DFT results

## am-InGaZnO$_4$, O atom (bonded to 3 In and 1 Ga at 1.96 to 2.28 Å), pristine structure from quench run 4
r2SCAN results
remark: such values missed their lab check; a learned potential made the glass; the sign means little, as η is near 1
C_Q(¹⁷O): -1.73 MHz
quadrupolar asymmetry parameter η$_Q$: 0.91